Calculated properties

compound & space group & system & method & density of electronic states g(E) within roughly 0.4 eV on either side of the Fermi level [states/eV per atom] \\
\hline
AgCu$_{3}$In & P-1, No. 2 & neutral vacancy on the Cu sublattice (VCu) (site 3 of 4), 30-atom supercell & PBEsol & 0.308 \\